Calculated properties

compound & case & theory & remark & result \\
\hline
amorphous InZnO_x (In/Zn = 5/1) & O atom (bonded to 2 In and 1 Zn; to 3 In and 1 Zn without the defect; 2.92 Å from the defect) at interstitial H (charge -1; as H on metal; nearest metals Zn at 1.7 Å, In at 2.2 Å, In at 2.4 Å, Zn at 3.1 Å and In at 3.1 Å) & LAK on r2SCAN geometries & such values missed their lab check; a learned potential made the glass; usually not the lowest form at this charge; includes a lasting rearrangement of the glass; the sign means little, as η is near 1 & quadrupole coupling C_Q of ¹⁷O 4.72 MHz \\
a-InGaZnO (In:Ga:Zn = 3:2:1) & O atom (bonded to 2 In and 1 Ga at 1.84 to 2.10 Å), defect-free, melt-quenched sample 4 & r2SCAN & such values missed their lab check; a learned potential made the glass; the sign means little, as η is near 1 & quadrupole coupling C_Q of ¹⁷O 4.52 MHz; field-gradient asymmetry η 0.91 \\
amorphous InGaO_x (In/Ga = 1/2) & O atom (bonded to 1 In and 2 Ga; 2.95 Å from the defect) (the lower in coupling of 2 such) at an O vacancy holding one H (charge +1; as H on metal; the missing O was bonded to 2 In and 1 Ga; nearest metals Ga at 1.9 Å, In at 2.7 Å, Ga at 3.0 Å, Ga at 3.2 Å and In at 3.2 Å) & LAK on r2SCAN geometries & such values missed their lab check; a learned potential made the glass & quadrupole coupling C_Q of ¹⁷O 4.74 MHz \\
amorphous GaZnO_x (Ga/Zn = 1/2) & O atom (bonded to 4 Zn at 1.95 to 2.01 Å), defect-free, melt-quenched sample 7 & HSE06 on r2SCAN geometries & such values missed their lab check; a learned potential made the glass & quadrupole coupling C_Q of ¹⁷O 1.74 MHz \\
a-InGaZnO (In:Ga:Zn = 2:1:2) & O atom (bonded to 2 In and 1 Ga; 3.32 Å from the defect) at an O vacancy holding one H (charge +1; as H on metal; the missing O was bonded to 1 In and 3 Zn; nearest metals Zn at 1.9 Å, Zn at 2.3 Å, Zn at 2.5 Å, In at 2.8 Å and Zn at 3.8 Å) & r2SCAN & such values missed their lab check; a learned potential made the glass & quadrupole coupling C_Q of ¹⁷O 4.47 MHz; field-gradient asymmetry η 0.80 \\
amorphous GaZnO_x (Ga/Zn = 1/1) & O atom (bonded to 1 Ga and 2 Zn at 1.79 to 2.01 Å), defect-free, melt-quenched sample 6 & HSE06 on r2SCAN geometries & such values missed their lab check; a learned potential made the glass; the sign means little, as η is near 1 & quadrupole coupling C_Q of ¹⁷O 4.80 MHz \\
amorphous-phase InGaZnO$_{4}$ & O atom (bonded to 3 In and 1 Ga; 3.45 Å from the defect) at an O vacancy holding one H (charge -1; as H on metal; the missing O was bonded to 1 In, 2 Ga and 1 Zn; nearest metals Zn at 1.9 Å, Ga at 1.9 Å, In at 2.5 Å, Ga at 2.9 Å and Ga at 3.1 Å) & HSE06 on r2SCAN geometries & such values missed their lab check; a learned potential made the glass; it may ionize in a larger cell; metals trap two of the electrons, and in HSE06 such forms are almost never as stable as charge +1; includes a lasting rearrangement of the glass; the sign means little, as η is near 1 & quadrupole coupling C_Q of ¹⁷O 2.95 MHz \\
amorphous InZnO_x (In/Zn = 1/2) & O atom (bonded to 1 In and 3 Zn; 2.48 Å from the defect) at an O vacancy holding one H (charge -1; as H on metal; the missing O was bonded to 5 Zn; nearest metals Zn at 1.8 Å, Zn at 1.9 Å, Zn at 2.1 Å, Zn at 2.2 Å and Zn at 2.3 Å) & HSE06 on r2SCAN geometries & such values missed their lab check; a learned potential made the glass; it may ionize in a larger cell; metals trap two of the electrons, and in HSE06 such forms are almost never as stable as charge +1 & quadrupole coupling C_Q of ¹⁷O 3.53 MHz \\
amorphous InZnO_x (In/Zn = 1/5) & O atom (bonded to 4 Zn; 2.91 Å from the defect) at interstitial H (charge -1; as H on metal; nearest metals Zn at 1.7 Å, In at 1.9 Å, In at 2.8 Å, Zn at 2.8 Å and Zn at 2.9 Å) & r2SCAN & such values missed their lab check; a learned potential made the glass; usually not the lowest form at this charge & quadrupole coupling C_Q of ¹⁷O 2.44 MHz; field-gradient asymmetry η 0.44 \\
amorphous In-Ga-Zn oxide (In:Ga:Zn = 1:3:6) & O atom (bonded to 2 Ga and 1 Zn at 1.83 to 1.95 Å), defect-free, quenched sample 5 & HSE06 on r2SCAN geometries & such values missed their lab check; a learned potential made the glass & quadrupole coupling C_Q of ¹⁷O 5.32 MHz \\
amorphous-phase In$_{2}$O$_{3}$ & O atom (bonded to 4 In at 2.12 to 2.23 Å) (the lower in coupling of 2 such), defect-free, melt-quenched sample 7 & HSE06 on r2SCAN geometries & such values missed their lab check; a learned potential made the glass & quadrupole coupling C_Q of ¹⁷O -1.98 MHz \\
amorphous Ga-Zn oxide (Ga:Zn = 2:1) & O atom (bonded to 3 Ga; 2.96 Å from the defect) at interstitial H (charge +1; as a hydroxyl; nearest metals Zn at 2.4 Å, Ga at 2.4 Å, Ga at 2.6 Å, Zn at 2.6 Å and Ga at 2.8 Å) & LAK on r2SCAN geometries & such values missed their lab check; a learned potential made the glass; includes a lasting rearrangement of the glass; the sign means little, as η is near 1 & quadrupole coupling C_Q of ¹⁷O 4.98 MHz \\
a-InGaZnO (In:Ga:Zn = 1:2:1) & O atom (bonded to 2 In and 1 Ga at 1.85 to 2.12 Å), defect-free, melt-quenched sample 5 & r2SCAN & such values missed their lab check; a learned potential made the glass & quadrupole coupling C_Q of ¹⁷O -3.47 MHz; field-gradient asymmetry η 0.85 \\
a-InGaZnO (In:Ga:Zn = 3:1:2) & O atom (bonded to 1 In, 1 Ga and 1 Zn; 2.11 Å from the defect) at interstitial H (charge +1; as a hydroxyl; nearest metals Zn at 2.4 Å, Zn at 2.5 Å, Zn at 2.7 Å, Zn at 2.8 Å and Ga at 3.1 Å) & LAK on r2SCAN geometries & such values missed their lab check; a learned potential made the glass & quadrupole coupling C_Q of ¹⁷O 4.06 MHz \\
amorphous InZnO_x (In/Zn = 2/1) & O atom (bonded to 1 In and 2 Zn; 3.16 Å from the defect) at an O vacancy holding one H (charge +1; as H on metal; the missing O was bonded to 3 In and 1 Zn; nearest metals In at 2.0 Å, Zn at 2.2 Å, In at 2.2 Å, In at 2.7 Å and Zn at 3.3 Å) & LAK on r2SCAN geometries & such values missed their lab check; a learned potential made the glass & quadrupole coupling C_Q of ¹⁷O -1.90 MHz \\
a-InGaZnO (In:Ga:Zn = 5:1:6) & O atom (bonded to 1 In, 1 Ga and 2 Zn at 1.82 to 2.29 Å), defect-free, melt-quenched sample 5 & r2SCAN & such values missed their lab check; a learned potential made the glass & quadrupole coupling C_Q of ¹⁷O -2.91 MHz; field-gradient asymmetry η 0.08 \\